DFT results

| Compound | Case | Functional | Remark | Hirshfeld-partitioned spin magnetization on Mo [μ_B] | N↑ − N↓ [μ_B] |
|---|---|---|---|---|---|
| single Mo atom on freestanding 1T-ZrS₂ monolayer with two S vacancies at nearest sites on opposite faces | at the site with the largest binding energy | r2SCAN+rVV10 | the spin state depends on the k-mesh | 1.49 | 0 |
| lone Mo atom on free-standing trigonal-prismatic (1H) monolayer MoS₂ with two O replacing the stacked S pair of one column | at the site with the largest binding energy | r2SCAN+rVV10 | - | 0.00 | 0 |
| one Mo atom on free-standing graphene with a six-atom hole (one ring) | where it lands | r2SCAN+rVV10 | the spin state depends on the k-mesh | 3.03 | 2 |
| single Mo atom on freestanding 1H-phase WS₂ monolayer with both S atoms removed from each of two neighbouring columns | at the site with the largest binding energy | r2SCAN+rVV10 | - | 0.00 | 0 |